| crystal | space group | system | theory | remark | result |
|---|---|---|---|---|---|
| Ga dangling bond (backed by two As and one O) with added SH near the interface of Al2O3 on cation-terminated In0.5Ga0.5As(001) | - | 0.3 Å into the In0.5Ga0.5As from interface 2, the lower cation-terminated (001) face of In0.5Ga0.5As against Al2O3 | DFT-r2SCAN | one site in one model; its depth differs with its charge; the site was built around H, so may be tight; a lower structure may be missing; the passivant also bonds to other atoms; not checked against measurements | binding energy with respect to a gas-phase SH radical, positive when bound, with charge q = -1 before and after 2.86 eV |
| bare wurtzite ZnO(10-10) | - | Cl atom (bonded to 2 Zn of the surface; Cl-surface Zn 2.25 to 2.47 Å) of the adsorbed product of the step TiCl3* → TiCl2* + Cl* (earlier: TiCl4 dissociates at its bond to Cl), coverage 0.75 per nm² | r²SCAN ΔSCF on r²SCAN+rVV10 geometries | not checked against measurements; the product may have lower forms | ΔBE(Cl 2p3/2) vs. Cl bonded to Ti in TiCl4(g) -1.48 eV; initial-state contribution to the chlorine 2p3/2 chemical shift from chlorine bonded to titanium in TiCl4 vapour -0.33 eV; screening contribution to the Cl 2p3/2 binding energy shift with respect to Cl bound to Ti in gaseous TiCl4 -1.15 eV |
| HfO2 | Pca21 | Al on Hf's site next to interstitial H, charge -1, spin 1/2, about C1 symmetry, nucleus: O with 1 H at 0.98 Å, 1 Al at 1.95 Å and 2 Hf at 2.37 to 2.40 Å, 2.37 Å from the atom with the most spin | PBEsol on HSE06 geometries | this charge is never the stable one; the electron may be partly the host's own | ¹⁷O hyperfine coupling (Axx + Ayy + Azz)/3 -36.1 MHz; axial component of the ¹⁷O hyperfine tensor, (A∥ − A_iso)/2 -0.97 MHz; electric quadrupole interaction constant eQV_zz/h of O-17 -4.42 MHz; Voronoi atomic spin population ρ 0.050 electrons |
| amorphous oxide with a metal composition of In:Ga:Zn = 1:3:2 | - | O atom (bonded to 1 In, 1 Ga and 1 Zn; 2.84 Å from the defect) at an O vacancy holding one H (charge -1; as H on metal; the missing O was bonded to 2 Ga and 1 Zn; nearest metals Ga at 1.5 Å, Ga at 1.7 Å, Zn at 2.3 Å, Ga at 3.2 Å and Ga at 3.3 Å) | DFT-r2SCAN | such values missed their lab check; a learned potential made the glass; metals trap two of the electrons, and in HSE06 such forms are almost never as stable as charge +1 | NQCC C_Q for ¹⁷O 5.41 MHz; electric field gradient asymmetry parameter 0.37 |
| bare rutile SnO2(110) | - | ordered monolayer of the phosphonic acid C12H27O3P (R-PO(OH)2 → RPO3H* + H*, R = dodecyl, H* on a surface anion), 2.33 molecules per nm², 1 per cell | optB88-vdW on rev-vdW-DF2 geometries | not checked against measurements; sensitive to the slab's thickness; protons moved, so the layer isn't quite the equation's product | reaction energy per molecule relative to the uncoated surface and gas-phase molecules (negative = favorable) -5.05 eV |
| wurtzite GaN with Li on 4.17% of the cation sites and Ta on 4.17% of the cation sites | - | stress-free, one quasi-random Ga44Li2Ta2N48 cell | DFT-HSE06 | this method missed its lab check | calculated VBM–CBM gap (counting any defect levels) 3.0 eV |
| molybdenum | Im-3m | (100) cleavage through a layer of interstitial C, 2.52 C per nm² or 1 per 4 primitive cells of the plane, neutral cell, cut between atomic planes 1.58 Å apart | r²SCAN+rVV10 on r²SCAN geometries | not checked against measurements; r2SCAN probably overstates the clean faces' magnetism | change in the work of rigid separation from the pure host value, per carbon atom -1.80 eV; ideal cleavage strength (rigid separation, estimated at the opening where the r2SCAN stress peaks) 41.8 GPa; relative change in cohesive strength vs. the pure crystal (estimated at the r2SCAN peak-stress separation) -6.2 % |
| amorphous Ga-Zn oxide (Ga:Zn = 1:2) | - | Zn atom (neighbours O at 1.98, 2.09 and 2.10 Å; H at 1.75 Å; nearest metal Ga at 2.74 Å; 1.68 Å from the defect) at an O vacancy holding one H (charge 0; as H on metal; the missing O was bonded to 2 Ga and 1 Zn; nearest metals Zn at 1.7 Å, Ga at 2.1 Å, Ga at 2.1 Å, Ga at 3.4 Å and Zn at 3.4 Å) | LAK on r²SCAN geometries | a learned potential made the glass; it may ionize in a larger cell; this form is never the stable one in HSE06 | s-like net spin within the atom's PAW radius 0.007 electrons; p-orbital spin population in the atom's PAW sphere 0.013 electrons; on-site d spin population (PAW sphere) 0.013 electrons |
| amorphous SiO2 with 4.1 OH per nm² | - | reaction (O)2Ta(NMe2)3* + H2O → (O)2Ta(NMe2)2(OH)* + HNMe2 (co-reactant's ligand exchange; following O-H* + Ta(NMe2)5 → O-Ta(NMe2)4* + HNMe2 and then O-H* + O-Ta(NMe2)4* → (O)2Ta(NMe2)3* + HNMe2; the grafted Ta is bonded to two O of the surface), 1.45 nm² cell | transition-state theory on r²SCAN+rVV10 | this method missed its lab check on barriers; a higher saddle may lie on the way; one patch of a glass that a learned potential made | decadic logarithm of the rate of passage over the barrier (s⁻¹ per empty site) starting from gas at 1 Torr and 300 °C 4.6; decadic logarithm of the rate of passage over the barrier (s⁻¹ per empty site) starting from gas at 1 Torr and 400 °C 4.2; log10 of the rate constant (s⁻¹) for reaction from the adsorbed state at 100 °C 6.2; log10 of the rate constant (s⁻¹) for reaction from the adsorbed state at 200 °C 7.4; log10 of the rate constant (s⁻¹) for reaction from the adsorbed state at 300 °C 8.3; log10 of the rate constant (s⁻¹) for reaction from the adsorbed state at 400 °C 8.8 |
| gaseous SiMeBr3 | - | name: tribromo(methyl)silane | G0W0@ωB97X-D3(BJ)//ωB97X-D3(BJ) | - | binding energy of the occupied level numbered 7 from the HOMO, degenerate sets counted once 17.1 eV |
| aqueous-phase scission of the silicon–germanium bond in SiH2(GeH3)-GeH3 (a molecular model for SiGe) by the HF2⁻ ion | - | 2 further explicit waters, etchant at 1 mol/L, associative path | LC-ωPBE-D3(BJ)/SMD//B3LYP-D4 | this method missed its lab check; the change with temperature is unreliable; ωB97M-V's barriers for Ge and SiGe are far above those from measured etch rates | lg(k/s⁻¹) per bond from Eyring theory at 80 °C and c(etchant) = 1 mol/L -3.4 |
| gas-phase abstraction Cu(P(CH3)3)(acac) + Cl → Cu(P(CH2)(CH3)2)(acac) + HCl | - | acac: acetylacetonate | ωB97X-D3(BJ) | - | S(TS) − S(separated reactants) at 298 K and 1 bar on the doublet spin surface -125.3 J/(mol K); zero-point energy correction to the activation enthalpy from separated reactants (doublet pathway) -17.2 kJ mol⁻¹ |
| rock-salt zirconium nitride | Fm-3m | point defect Hf_Zr | DFT-PBEsol | not checked against measurements | diagonal component of the isotropic elastic dipole tensor, P11 = P22 = P33 (positive for lattice expansion) -1.2 eV |
| monoclinic zirconia | P2_1/c | point defect Mg_Zr, net spin 1 μB at charge +1 and 0 μB at charge 0 | DFT-HSE06 | the same atoms are lower as another defect; the host itself traps this carrier about as well | donor level (+1/0) above Ev 0.70 eV; donor level (+1/0) below Ec 4.59 eV |
| hexagonal La2O3(0001) hydroxylated to 10.0 OH groups/nm² | - | surface O atom (bonded to 2 H and 2 La; donating 2 H bonds to O; 0.3 Å above the adsorbate-free surface's top heavy atom) beside reacted HCl (split into Cl (on La) and H (on O)), coverage 0.83 per nm² | HSE06 ΔSCF on r²SCAN+rVV10 geometries | its lab check passed, but had no case like this; one of several forms of this termination; the surface is metastable, as it has a lower form; other products may be lower; a little less sure, as it converged slowly | O 1s binding energy (referenced to the vacuum level of the adsorbate-free surface, calibrated to one measured line) 536.16 eV |
| quartz-type germanium dioxide | - | H_i-Al_Ge complex, charge +1, spin 1/2, about C1 symmetry, nucleus: O with 1 Al at 1.82 Å and 1 Ge at 1.83 Å, with the most spin | DFT-HSE06 | HSE06, which gave the structure, may spread the hole too far | oxygen-17 hyperfine interaction tensor eigenvalue closest to zero 69.7 MHz; ¹⁷O A-tensor eigenvalue of intermediate magnitude 71.5 MHz; largest-magnitude principal value of the ¹⁷O hyperfine tensor -289 MHz; core correction A1c to the ¹⁷O Fermi-contact hyperfine coupling 101 MHz |